Computed values

1. B4 MgO with 1 Zn_Mg per 16 f.u., stress-free, space group Amm2: r²SCAN+rVV10 (remark: not checked against measurements; the wurtzite cell's phonons weren't tested) mean bond length of Mg 2.032 Å, effective coordination number of Mg 4.9, mean bond length of Zn 2.054 Å, effective coordination number of Zn 4.9